formula, space group, theory, result
SrPd(PO4)2, C2/c, r2SCAN meta-GGA, formation energy -2.17 eV/atom
Mg-Ni-Sn compound Mg₈NiSn₂, "Immm, No. 71", r2SCAN meta-GGA, interband ε2 (3 eV) 15; interband ε2 (5 eV) 2.6